DFT results

formula, symmetry, case, functional, minimum Ba–Te interatomic distance in charge state +2 [Å], "off-center distance of the Ba dopant, charge state +2 [Å]", minimum Ba–Te interatomic distance in charge state 0 [Å], "off-center distance of the Ba dopant, charge state 0 [Å]"
zinc-blende CdTe, F-43m, Ba_Cd center, DD-RSH-CAM, 3.42, 1.49, 3.19, 1.67